Simulation summary

Q: What does vdW-DF3-opt2 give for SnGe3Pb6 in R3m, no. 160 (remark: doubtful: it includes the strain energy of another functional's geometry)?
A: The formation energy from the elements is 0.3 eV atom⁻¹.

Q: What does DFT (r2SCAN) give for the europium lithium phosphide EuLiP in P63/mmc, no. 194?
A: The formation energy from the elements is -1.2 eV atom⁻¹.

Q: What does PET-MAD-S 1.6 (machine-learned potential) give for Hf6PtSn intermetallic in P-3, no. 147?
A: The formation energy from the elements is -0.4 eV atom⁻¹.

Q: What does SCAN give for Al4SnSb2Se in I-42m, no. 121 (remark: doubtful: it includes the strain energy of another functional's geometry)?
A: The formation energy from the elements is -0.2 eV atom⁻¹.